Simulation summary

Crystal & Space group & Method & Result \\
\hline
AgMoSbO6 & P-31c & r2SCAN meta-GGA & electron band mass 0.78 m_e \\
Al$_{2}$CuTi & P4/mmm & r2SCAN meta-GGA & σ$_{abs}$/V for a small spherical nanoparticle in water at λ = 400–700 nm 12 μm²/μm³; σ$_{abs}$/V for a small spherical nanoparticle in water at λ = 700–1350 nm 5.0 μm²/μm³ \\
La$_{3}$N$_{2}$O & Immm & r2SCAN meta-GGA & enthalpy of formation -2.1 eV/atom \\
IrNb$_{2}$Rh & P4/mmm & r2SCAN meta-GGA & elastic constant C$_{11}$ 316 GPa; elastic constant C$_{12}$ 240 GPa; elastic constant C$_{13}$ 192 GPa; elastic constant C$_{33}$ 428 GPa; elastic constant C$_{44}$ 122 GPa; elastic constant C$_{66}$ 132 GPa \\
Ca8CuN2 & C2/m & r2SCAN meta-GGA & unscreened intraband plasma energy 2.29 eV; lowest unscreened intraband plasma energy over electric-field directions 1.89 eV; lowest plasmon energy 4.67 eV; spectral width of the transmission window above the plasmon 0.00 eV; localized surface plasmon resonance quality factor −ε$_{1}$/ε$_{2}$ at 633 nm 0.24; opaque-surface solar absorptance α$_{sol}$ 51 % \\
Nb3Cl8 & P-3m1 & r2SCAN+rVV10 & bandgap pressure coefficient α$_{P}$ -12.7 meV/GPa; calculated slope of E$_{g}$ versus the natural logarithm of volume 0.35 eV; calculated volume deformation potential of the minimum direct band gap 0.25 eV; log-log slope of magnetic moment versus volume 0.15; bulk modulus 27.7 GPa \\
CaLaMnO$_{6}$Ru & Pc & r2SCAN+U & hole eff. mass (15° from ab-plane normal) 0.49 m_e; valence-band hole effective mass at an angle of 15° to a 1.1 m_e; hole effective mass along the b axis 1.3 m_e \\
InMnPd$_{14}$ & P4/mmm & r2SCAN meta-GGA & V/N 15 Å³/atom \\